{"formula": "α-NbO2", "sg": "I41/a", "case": "+0.5% biaxial strain in the (001) plane", "xc": "optB86b-vdW", "calculated lowest direct band-gap energy E_dir [eV]": 0.478}